Simulation summary

* gaseous ClO3F⁺, doublet, cation of: fluorotrioxochlorine: ωB97X-D3(BJ) Hirshfeld charge on the Cl atom 0.78 e, least positive Hirshfeld charge on one O atom 0.01 e, most positive Hirshfeld charge on one O atom 0.13 e, Hirshfeld charge on the F atom 0.08 e, Hirshfeld spin population on the Cl atom -0.01, lowest Hirshfeld spin population on one O atom 0.14
* gaseous ClOF⁻, doublet, anion of: fluorooxochlorine: ωB97X-D3(BJ) Hirshfeld charge on the Cl atom 0.01 e, Hirshfeld charge on the O atom -0.34 e, Hirshfeld charge on the F atom -0.67 e, Hirshfeld spin population on the Cl atom 0.33, Hirshfeld spin population on the O atom 0.65, Hirshfeld spin population on the F atom 0.02